Simulation summary

compound; space group; theory; electron Fröhlich coupling constant α; Fröhlich polaron binding energy for electrons [meV]; ⟨ħω_LO⟩ [meV]; high-frequency dielectric constant ε∞ used in the polaron model; static dielectric constant used in the polaron calculation
HgO₄S; Pmn2₁; r²SCAN; 2.60; 97.5; 36; 3.58; 12.1